Simulation summary

compound & functional & remark & 0 K thermochemical threshold energy [eV] \\
\hline
the gas-phase dissociative ionization e⁻ + SiF4(NH3) → SiF3(NH3) + F⁺ + 2 e⁻ & ωB97M-V//ωB97X-D3(BJ) & not checked against measurements & 24.31 \\